Calculated properties

- SrNiH₆(112̄0) surface in #166, 9.3 Å thick film: GGA-PBEsol E_surf 0.63 J/m2
- CrP₂(100) surface in #12, 7.1 Å thick film: GGA-PBEsol density of states N(E) averaged over approximately EF ± 0.2 eV 0.566 states/eV per atom
- TiTa₂NbC₄(110) surface in #99, 6.6 Å thick film: r²SCAN E_surf 1.64 J/m2
- Y9Al3SO2 in P-3m1: vdW-DF2 V/N 24.1 Å3/atom
- BaScSn(100) surface in #129, 7.4 Å thick film: r2SCAN+rVV10 workfunction 3.08 eV
- KOsF₆(112̄0) surface in #148, 3.8 Å thick film: optPBE-vdW net magnetic moment μ 0.38 Bohr magnetons per atom
- Sc₂Cu₃AgAl₆ in #187: GGA-PBEsol density of states N(E) averaged over approximately EF ± 0.4 eV 0.309 states/eV per atom, alloy formation enthalpy from the P6/mmm parent compounds ScCu₂Al₃ and ScAg₂Al₃ 7.375 meV atom⁻¹
- Ba₂YSnO₆ in #225, S incorporated on the O sublattice, site fraction 1/18: GGA-PBEsol density of states N(E) averaged over approximately EF ± 0.4 eV 0.473 states/eV per atom